Within r²SCAN, an O atom (of a hydroxyl; neighbours Zn at 1.99 Å (which has 4 O), Ga at 2.10 Å (5 O); H at 0.981 Å; 0.98 Å from the defect) at interstitial H (charge -1; as a hydroxyl; nearest metals Zn at 2.3 Å, Ga at 2.4 Å, Ga at 2.4 Å, In at 2.8 Å and In at 3.2 Å) in amorphous InGaZnO_x (In/Ga/Zn molar ratio 1/3/2) (remark: such values missed their lab check; a learned potential made the glass; metals trap two of the electrons, and in HSE06 such forms are almost never as stable as charge +1; includes a lasting rearrangement of the glass) is found to have a nuclear quadrupole coupling constant C_Q of ¹⁷O of -5.10 MHz and an electric field gradient asymmetry parameter of 0.75. a TiN-electrode MIM stack, TiN(001)/a-Al2O3/TiN(001) (heterointerface 2) was studied in PBEsol (remark: one small model of the interface; the same calculation in HSE06 failed its lab check), where its conduction band offset between the metal Fermi level and the oxide, E_CBM − EF equals 0.45 eV. An O atom (neighbours Zn at 2.01 Å (which has 4 O), Zn at 2.03 Å (4 O), In at 2.20 Å (5 O), In at 2.32 Å (6 O); 3.14 Å from the defect) at an O vacancy (charge +1; the missing O was bonded to 4 Zn; nearest metals Zn at 1.9 Å, Zn at 2.1 Å, Zn at 2.3 Å, Zn at 2.4 Å and Zn at 3.4 Å) in amorphous indium zinc oxide with an atomic In:Zn ratio of 1:3 was studied in HSE06 on r2SCAN geometries (remark: not checked against measurements; a learned potential made the glass; the structure isn't a minimum in HSE06; it may ionize in a larger cell; this form is never the stable one in HSE06), where its oxygen-17 isotropic hyperfine coupling (HFC) equals -35.4 MHz, its ¹⁷O hyperfine tensor eigenvalue closest to zero equals -30.1 MHz, its principal value of A(¹⁷O) with the second-largest magnitude equals -30.2 MHz and its ¹⁷O hyperfine coupling Azz (largest-magnitude principal value) equals -46.1 MHz. Within r²SCAN, near-interface Ge_Ga in an a-Al2O3/a-InGa3Zn2O8 stack (within non-crystalline InGa3Zn2O8, 2.1 Å from interface no. 1) (remark: one site in one model; shallow levels aren't counted) is found to have a stable charge state across the a-InGa3Zn2O8 band gap of 1 e. A Ga atom (neighbours O at 1.81, 1.84, 1.89, 2.01 and 2.34 Å; nearest metal Zn at 2.86 Å; 4.71 Å from the defect) at an O vacancy (charge +1; the missing O was bonded to 2 Ga and 1 Zn; nearest metals Ga at 1.4 Å, Ga at 1.8 Å, Zn at 2.6 Å, Ga at 3.5 Å and Zn at 3.6 Å) in amorphous Ga-Zn oxide (Ga:Zn = 2:1) was studied in LAK on r2SCAN geometries (remark: not checked against measurements; a learned potential made the glass; the isotropic part lacks core polarization; this form is never the stable one in HSE06), where its ⁶⁹Ga Fermi-contact hyperfine constant equals 64.5 MHz, its principal ⁶⁹Ga hyperfine coupling constant of smallest magnitude equals 61.0 MHz, its principal value of A(⁶⁹Ga) with the second-largest magnitude equals 61.1 MHz and its principal ⁶⁹Ga hyperfine coupling constant of largest magnitude equals 71.5 MHz. the gas-phase ion-pair formation e⁻ + LaCl3(NHMe2) → LaCl2(NHMe2)⁺ + Cl⁻ + e⁻ was studied in PBE0-D3(BJ)//ωB97X-D3(BJ) (remark: not checked against measurements), where its Eth (thermochemical, 0 K) equals 7.07 eV. the gas-phase dissociative ionization e⁻ + ReH3 → ReH2 + H⁺ + 2 e⁻ was studied in r2SCAN-D4//ωB97X-D3(BJ) (remark: not checked against measurements; a ground state's spin is unsure), where its Eth (thermochemical, 0 K) equals 16.32 eV. Within transition-state theory on HSE06-D3(BJ)//r2SCAN+rVV10, the reaction O-H* + Mo(cht)(CO)3 → O-Mo(CO)3(cht·H)* (Mo(cht)(CO)3 = tricarbonyl(cycloheptatriene)molybdenum) at a full inhibitor layer of trimethoxy(propyl)silane (bound by Si(nPr)(OMe)3 + H* → SiC5H13O2* + CH4O; 2.8 per nm²), less one molecule per cell, on amorphous SiO2 with 4.1 OH per nm² (1.45 nm² cell, gas at 10 Pa) (remark: not checked against measurements; an unconfirmed saddle; one patch of a glass that a learned potential made; the product can fall back, so it assumes a further step that takes 1 s; the slab has a lower form; with estimated vibrations) is found to have a log10 of the site-normalised net rate (s⁻¹) at 150 °C, parallel reactions not considered of -11.7, a log10 of the site-normalised net rate (s⁻¹) at 250 °C, parallel reactions not considered of -12.2 and a log10 of the site-normalised net rate (s⁻¹) at 350 °C, parallel reactions not considered of -12.5. Within PBE0-D3(BJ), gaseous RuCl4 (10 Pa diluted in 100 Pa N2) (remark: not checked against measurements; a ground state's spin is unsure) is found to have a lg of the equilibrium fraction of formula units occurring as monomers at 100 °C of -0.8, a lg of the equilibrium fraction of formula units occurring as monomers at 200 °C of 0.0, a lg of the equilibrium fraction of formula units occurring as monomers at 300 °C of 0.0 and a lg of the equilibrium fraction of formula units occurring as monomers at 400 °C of 0.0. Within ωB97M-V/SMD//B3LYP-D4, the hydrolytic scission of the Si–N linkage of Si(NH2)3-NH2, a molecular model of silicon nitride, facilitated by F⁻ in aqueous medium (explicit solvation by 3 further H2O, 1 mol dm⁻³ etchant, by an associative mechanism) (remark: this method missed its lab check; the change with temperature is unreliable; ωB97M-V's Si-N barriers are far below those from measured etch rates) is found to have a Gibbs free energy barrier at 80 °C (largest rise from the reactants or any preceding minimum) of 104.5 kJ/mol and a log₁₀(k_TST/s⁻¹) per bond (80 °C, [etchant] = 1 M) of -2.6. the gas-phase reaction [Sc(OiPr)3]2 → 2 Sc(OiPr)3 was studied in a collision-limit estimate on ωB97M(2)//PBE0-D3(BJ) (remark: not checked against measurements), where its upper-bound log10 k(p→∞) at 200 °C, with k in s⁻¹ equals -9.0, its upper-bound log10 k(p→∞) at 300 °C, with k in s⁻¹ equals -3.3 and its upper-bound log10 k(p→∞) at 400 °C, with k in s⁻¹ equals 0.6. Within PBEsol + Boltzmann transport with a constant mean free path, orthorhombic SrPdTl2 (space group Cmcm) (after r2SCAN structural relaxation, unit cell with a < c < b) (remark: not checked against measurements) is found to have an orbital MR (B ⊥ I, Bλ = 100 T nm, three-axis average) of 3.0 %, an orbital MR (B ⊥ I, Bλ = 1000 T nm, three-axis average) of 65 %, an orbital contribution to the longitudinal magnetoresistance at Bλ = 100 T nm, averaged over x, y and z of 1.3 % and an orbital contribution to the longitudinal magnetoresistance at Bλ = 1000 T nm, averaged over x, y and z of 19 %. Within r²SCAN, a Zn atom (bonded to 4 O; 2.56 Å from the defect) at interstitial H (charge -1; as a hydroxyl; nearest metals In at 2.5 Å, Zn at 2.6 Å, In at 2.6 Å, Ga at 2.8 Å and Zn at 2.8 Å) in melt-quenched amorphous InGaZnO4 (quench rate 3 K/ps) (remark: not checked against measurements; a learned potential made the glass; it may ionize in a larger cell; metals trap two of the electrons, and in HSE06 such forms are almost never as stable as charge +1; without the cell's charged background, about 0.2 eV higher per unit of positive charge; with the core hole its sign may differ) is found to have a Zn 1s XPS binding energy shift (initial-state approximation) referenced to the mean of all Zn sites in the defect-free film of 0.35 eV and an initial-state Zn 1s core-level binding energy shift relative to the same atom in the defect-free structure of 0.47 eV. Ti(N(CH3)2)Cl adsorbed on N/Ti-terminated TiN(100) was studied in optB88-vdW//rev-vdW-DF2 (remark: the same calculation in rev-vdW-DF2 missed its lab check), where its ΔEf (vs. Ti(s), CH4(g), NH3(g), HCl(g), H2(g)) equals -1.37 eV. Within rev-vdW-DF2, NH2NH adsorbed on Mo(110) with a precoverage of 7.1 NH nm⁻² (1.12 nm² surface supercell) (remark: the layer rearranges into a lower form than its reference; the layer has a lower arrangement that the search missed; the search may have missed a lower arrangement of the layer) is found to have a nearest surface Mo distance from adsorbate N of 2.17 Å, a d(N–H) in the adsorbate of 1.03 Å and a N-N bond length of the adsorbed species of 1.45 Å. A Ni antisite on the Si site (Ni_Si) in cubic Ni3Si (space group Pm-3m) was studied in RPBE + dilute-defect thermodynamics (remark: not checked against measurements; it's magnetic in only some functionals), where its low-temperature effective formation energy at exact stoichiometry equals 1.08 eV. Within ωB97M-V//ωB97X-D3(BJ), gaseous Si(iBu)F (name: fluoro(isobutyl)silicon) (remark: not checked against measurements) is found to have an adiabatic ionisation energy of 8.21 eV. Within r²SCAN, Ag self-diffusion in bulk fcc Ag (remark: this method missed its lab check) is found to have a migration barrier of the Ag vacancy of 0.61 eV and a migration barrier of the Ag self-interstitial of 0.07 eV. Pt5HgP (space group P4/mmm) (r2SCAN structure) was studied in r2SCAN + spin-orbit coupling, where its vF (Fermi-surface average) equals 5.35 ×10⁵ m/s. Within collision theory for hard spheres 5 Å across, the gas-phase ligand exchange Al(N(CH3)2)3 + AlH3 → AlH(N(CH3)2)2 + AlH2(N(CH3)2) (remark: not checked against measurements; no saddle was found, and the real rate may be far lower; the pair may be trapped as a complex) is found to have an upper-bound log₁₀[k∞(100 °C)/(cm³ molec⁻¹ s⁻¹)] of -9.4, an upper-bound log₁₀[k∞(200 °C)/(cm³ molec⁻¹ s⁻¹)] of -9.3, an upper-bound log₁₀[k∞(300 °C)/(cm³ molec⁻¹ s⁻¹)] of -9.3 and an upper-bound log₁₀[k∞(400 °C)/(cm³ molec⁻¹ s⁻¹)] of -9.2. Within ωB97X-D3(BJ), gaseous CH2FCN⁺ (doublet, cation of: fluoroacetonitrile) is found to have a Hirshfeld charge on F of 0.03 e, a net Hirshfeld charge on the CH2 fragment of 0.52 e, a Hirshfeld charge of the C atom with no attached H of 0.30 e, a Hirshfeld charge on N of 0.15 e, a net Hirshfeld spin population at the F site of 0.06 and a Hirshfeld spin population on the CH2 group of 0.23. Si in place of one Ni atom 0.1 Å below the Ni/Si-terminated NiSi(010) surface (axes b < a < c) was studied in rev-vdW-DF2 (remark: this method missed its lab check on pure metals), where its formation energy of substitutional Si on the Ni site, referenced to solid Si and ferromagnetic solid Ni equals 0.78 eV and its solute segregation energy (zero at the corresponding site 5.0 Å deep, negative where this site is more stable) equals -1.81 eV. A H interstitial defect (H_i) in zinc blende InP (space group F-43m) (charge -1, atom: P with 4 In at 2.53 to 2.56 Å, 3.0 Å from the defect) was studied in HSE06 ΔSCF on r2SCAN geometries (remark: such values missed their lab check, which had only other elements; one k-point can split like atoms by about 0.3 eV), where its P 2p binding energy shift with respect to the pristine bulk equals -0.44 eV. the reactant complex (RC) for the ligand-exchange reaction Ga(CH3)3 + Al(CH3)2Cl → Ga(CH3)2Cl + Al(CH3)3 in the gas phase (multiplicity = 1) was studied in ωB97M-V//ωB97X-D3(BJ) (remark: not checked against measurements), where its enthalpy at 298 K with respect to the infinitely separated reactants equals -59.4 kJ/mol. gaseous InMe2(nPr) (name: dimethyl(propyl)indium) was studied in ωB97M-V without VV10//ωB97X-D3(BJ), where its permanent dipole moment equals 0.29 D. Within rev-vdW-DF2, NO adsorbed on Co(0001) is found to have a ΔE_ZPE upon adsorption of 0.06 eV, a Bader charge on the adsorbate (net) of -0.64 e, a ΔΦ upon adsorption (1 adsorbate per 0.85 nm²) of 0.28 eV and a highest harmonic vibrational frequency of the adsorbate of 1446 cm-1. Y6Pt13Al4 (space group Im-3m) (r2SCAN structure) was studied in r2SCAN + Boltzmann transport with a constant mean free path (remark: not checked against measurements), where its orbital MR (B ⊥ I, Bλ = 100 T nm, three-axis average) equals 3.3 %, its orbital MR (B ⊥ I, Bλ = 1000 T nm, three-axis average) equals 63 %, its orbital contribution to the longitudinal magnetoresistance at Bλ = 100 T nm, averaged over x, y and z equals 1.9 % and its orbital contribution to the longitudinal magnetoresistance at Bλ = 1000 T nm, averaged over x, y and z equals 30 %. Within PBEsol ΔSCF on r2SCAN+rVV10 geometries, a surface Ru atom (bonded to H and 9 Ru; level with the adsorbate-free surface's top heavy atom; one of 2 alike) beside reacted B2H6 (split into B2H5 (on Ru) and H (on Ru)) on bare Ru(0001) surface (surface concentration Γ = 0.99 nm⁻²) (remark: its lab check passed, but had no case like this; other products may be lower) is found to have a Ru 3d5/2 binding energy (referenced to the Fermi level, calibrated to one measured line) of 279.64 eV and a Ru 3d5/2 relative binding energy (substrate line set to zero) of -0.35 eV. Hf0.5Zr0.5O2 (polar orthorhombic Pca2₁) doped with Ga on 6.25% of the cation sublattice and charge-balanced by vacancies on 1.56% of O sites (polar-phase (001) in-plane lattice, ε∥ = -3%, this phase in its lowest-energy epitaxial orientation, single quasirandom Hf15Zr15Ga2O63 supercell) was studied in r²SCAN (remark: not checked against measurements), where its total energy relative to the ferroelectric orthorhombic (Pca2_1) film equals -55.9 meV per formula unit. Within LAK with a full core hole on r2SCAN geometries, an O atom (neighbours Ga at 1.87 Å (which has 5 O), Zn at 1.97 Å (3 O), Zn at 2.04 Å (4 O), In at 2.40 Å (6 O); 2.4 Å from the defect) at an O vacancy (charge 0; the missing O was bonded to 1 Ga and 3 Zn; nearest metals Zn at 1.5 Å, Zn at 1.6 Å, Zn at 1.6 Å, Ga at 2.7 Å and In at 3.5 Å) in amorphous InGaZnO_x (In/Ga/Zn molar ratio 1/2/1) (remark: such values missed their lab check; a learned potential made the glass) is found to have an O K-edge absorption onset shift relative to the same atom without the defect of 0.10 eV and an O K-edge NEXAFS centroid shift referenced to the same atom without the defect of -0.38 eV. Within RPBE//r2SCAN+rVV10, the removal of one surface atom as GeF2(g) on initially unpassivated, dimerized germanium (100) in the buckled p(2×2) structure, after taking up 1.6 HF per nm² by adsorption (surface unit cell of 1.28 nm²) (remark: not checked against measurements; an upper bound) is found to have a removal energy of the most easily removed site found, with surface species providing any ligands of 2.10 eV. Within r2SCAN+rVV10, Zr(NEtMe)4 adsorbed on hydroxylated α-Al2O3(0001), with 15.3 bridging OH per nm² (0.73 intact molecules per nm²) is found to have a slab deformation energy of 0.30 eV, a molecular deformation energy on adsorption of 0.96 eV, an adsorbate-surface interaction energy E_int at the adsorbed geometry of -2.57 eV and a ΔEc,nl on adsorption (nonlocal dispersion term) of -1.06 eV.